With LDA, we obtain for orthorhombic ordered Hg0.5Zn0.5S0.5Te0.5 in I2_12_12_1 an enthalpy of formation of -0.41 eV atom⁻¹.